Computed values

At the r2SCAN meta-GGA level, hexagonal Ba2AgPH2 (space group P6_3/mmc, No. 194) shows a density of 4.88 g/cm³ and a cohesive energy of 3.24 eV/atom. According to r2SCAN+rVV10, tetragonal RbMn2AuAs2 (space group I4/mmm, No. 139) has a largest atomic moment of 4.04 μB, a magnetisation of 0.00 T and a lead of parallel spins over the best other order of -393 meV per magnetic atom. At the DFT (PBE) level, tetragonal SrIr2Si2 (space group I4/mmm, No. 139) shows a volume of 18.0 Å³/atom. At the r2SCAN meta-GGA level, Li2V8Au3H7 (space group I-4m2) shows a highest vibration at Γ, without the longitudinal shift of 1603 cm⁻¹, a lowest optical vibration of 22 cm⁻¹ and a frequency of H in step with its own copies of 1428 cm⁻¹. At the r2SCAN+rVV10 level, hexagonal KCoO2 (space group P6_3/mmc, No. 194) shows an asymmetry η of the gradient at K of 0.00 and a quadrupole coupling of ³⁹K of 12.30 MHz. According to r2SCAN meta-GGA, tetragonal CsNbPt (space group P4/nmm, No. 129) has a share of sunlight that a flat surface absorbs of 58 %, a transmittance of daylight through a film 200 nm thick of 0.0 %, a reflectance at 633 nm of 34 %, a plasmonic quality −ε1/ε2 at 633 nm of 0.00 and a contrast of the reflectance between polarisations at 633 nm of 9 points. At the r2SCAN, of the electrons alone, at long wavelengths level, orthorhombic NaHoTi2O6 (space group Pmn2_1, No. 31) shows a refractive index of 2.344 and a birefringence of 0.109. At the at 0 K, r2SCAN level, Ca2HfTiO6 (space group R3) shows a largest clamped Pockels coefficient r of 17.72 pm/V, a clamped n³r in the best direction of 167.5 pm/V and a largest clamped n³r over the permittivity along the field of 4.67 pm/V. At the r2SCAN meta-GGA level, tetragonal cadmium diarsenide (CdAs2) (space group I4_122, No. 98) (temperature: 300, doping: 18) shows a conductivity mass with 10¹⁸ electrons per cm³ at 300 K of 0.22 mₑ, a complexity factor with 10¹⁸ electrons per cm³ at 300 K of 1.8, a peak power factor with electrons at 300 K for 10 fs along the best axis of 7.9 μW/(cm K²), a conductivity mass with 10¹⁸ holes per cm³ at 300 K of 0.54 mₑ, a complexity factor with 10¹⁸ holes per cm³ at 300 K of 2.6 and a peak power factor with holes at 300 K for 10 fs along the best axis of 17.6 μW/(cm K²). According to HSE06 hybrid DFT, trigonal LiAcSbH (space group P3m1, No. 156) has a magnetic moment of 0.00 μB/atom. At the the Bethe-Salpeter equation (on r2SCAN's bands) level, dolomite-type barium titanium borate shows a binding energy of the lowest singlet exciton by the Bethe-Salpeter equation of 1.161 eV, a height of the first bright exciton above the lowest singlet of 488 meV, a separation of the lowest singlet from the first that isn't dark of 488 meV, a total oscillator strength of the first bright exciton of 0.20 per nm³, a best-polarised oscillator strength of the first bright exciton of 0.3 per nm³ and a height of the lowest singlet exciton above the lowest triplet of 48.0 meV. At the r2SCAN+rVV10 level, rhombohedral KLaTe2 (space group R-3m, No. 166) shows a magnetic moment of 0.00 μB/atom. According to HSE06 hybrid DFT, LiGe2SbTe4 (space group Cmmm) has a computed least direct gap of 0.48 eV. According to r2SCAN meta-GGA, tetragonal RuCu2AlSi (space group P4/nmm, No. 129) has a computed band gap of 0.00 eV. At the r2SCAN+U level, rhombohedral CoMnFe2O6 (space group R3, No. 146) shows a density of 5.40 g/cm³ and an energy above competing phases of 27 meV/atom. According to r2SCAN meta-GGA, tetragonal dihafnium silicide (Hf2Si) (space group I4/mcm, No. 140) has a density of 11.50 g/cm³, an energy above competing phases of -90 meV/atom and a states at Fermi level of 0.38 per eV per atom. When it is measured, the density is 11.7 g/cm³ (C16, X-ray density). According to r2SCAN meta-GGA, cubic LuYAg2 (space group Fm-3m, No. 225) has a volume of 23.0 Å³/atom. According to an optimally tuned hybrid (PBE-based, with a spin-orbit correction), rhombohedral lithium antimonate (LiSbO3) (space group R3c, No. 161) has a computed excess of the least direct gap over the band gap, by the optimally tuned hybrid of 0.11 eV. At the r2SCAN meta-GGA level, KLiO (space group Cmce) shows a highest vibration at Γ, without the longitudinal shift of 677 cm⁻¹, a frequency of the strongest Raman line of 172 cm⁻¹, a scattering efficiency of the strongest Raman line above 50 cm⁻¹ of 17.1 10⁻⁹ per cm and steradian, a scattering efficiency of all the Raman lines above 50 cm⁻¹, longitudinal ones aside of 37.2 10⁻⁹ per cm and steradian and a share of the strongest Raman line in the area of all above 50 cm⁻¹, longitudinal ones aside of 46 %. At the optB86b-vdW level, monoclinic Tl2PbInCl5 (space group C2, No. 5) shows a volume of 29.5 Å³/atom. At the an independent-particle absorption spectrum (r2SCAN, shifted to G0W0's gap) level, CaY2GeCl4 (space group P-3m1) (gap: G0W0, wavelength: 1064, thickness: 500) shows a computed height of the onset of absorption above the band gap of 0.46 eV, a spread of the onset of absorption between polarisations of 0.71 eV, an absorption coefficient at 1064 nm of 0.00 per μm, a limiting solar efficiency of a film 500 nm thick of 19.3 %, a refractive index at 1064 nm of 3.03 and a birefringence at 1064 nm of 1.074. According to r2SCAN meta-GGA, La2ZnO4 (space group Cmce) has a formation energy of -3.04 eV/atom. According to r2SCAN meta-GGA, monoclinic Y2RuGe2 (space group C2/m, No. 12) (remark: the magnetic order is undecided) has a largest atomic moment of 0.06 μB, a magnetisation of 0.02 T, a size of the spin polarisation at Fermi level of 26 % and a lead of parallel spins over the best other order of 2 meV per magnetic atom. At the r2SCAN meta-GGA level, KNaCdO2 (space group C2/c) shows an electronic permittivity by r2SCAN of 3.39. At the linear response in r2SCAN level, hexagonal TbSc4S5 (space group P6_3/mmc, No. 194) shows an electron-phonon coupling λ of 0.40. According to r2SCAN+rVV10, orthorhombic Tl2Cu2HfTe4 (space group C222, No. 21) (temperature: 300) has a lattice thermal conductivity in its best direction at 300 K by the Boltzmann equation in r2SCAN of 0.38 W/(m K), a lattice thermal conductivity in its worst direction at 300 K by the Boltzmann equation in r2SCAN of 0.22 W/(m K), a ratio of the best direction's lattice thermal conductivity to the worst's at 300 K by the Boltzmann equation in r2SCAN of 1.75, a mean lattice thermal conductivity with one isotope of each element at 300 K by the Boltzmann equation in r2SCAN of 0.32 W/(m K), a mean width of the phonons, as a share of their frequency, at 300 K by the Boltzmann equation in r2SCAN of 7.2 % and a share of the lattice thermal conductivity that is tunnelling between modes at 300 K by the Boltzmann equation in r2SCAN of 26 %. According to BEEF-vdW, hexagonal AgBa2PF2 (space group P6_3/mmc, No. 194) has a volume of 24.3 Å³/atom. At the r2SCAN meta-GGA level, trigonal ThAg2P2 (space group P-3m1, No. 164) shows an electronic permittivity of 14.60, a lowest optical vibration at Γ of 78 cm⁻¹ and a highest vibration at Γ, with the longitudinal shift of 290 cm⁻¹. According to r2SCAN+rVV10, cryolite (sodium hexafluoroaluminate) has a lowest optical vibration at Γ of 89 cm⁻¹ and a highest vibration at Γ, with the longitudinal shift of 689 cm⁻¹. According to r2SCAN meta-GGA, LiNO3 (space group R-3c) has an electronic permittivity by r2SCAN of 2.60. At the r2SCAN+rVV10, with polar phonons by Feynman's polaron level, tetragonal In2TeSe2 (space group I4_1md, No. 109) shows a mass of the electrons' large polaron of 0.214 mₑ and a mass of the holes' large polaron of 1.871 mₑ. According to r2SCAN meta-GGA, LiCdZn (space group P3m1) has a formation energy of -0.14 eV/atom.